Ni on Te's site in free-standing monolayer 2H-MoTe2 / rev-vdW-DF2 / favored charge state with the Fermi energy at the gap centre: 0.00 e
CHCHCHCHCHCO on Rh(111) / r2SCAN+rVV10//rev-vdW-DF2 (remark: the same calculation in rev-vdW-DF2 missed its lab check; the slab's lower magnetic state isn't used) / formation energy (gas-phase references: CH4, H2O, H2): 5.78 eV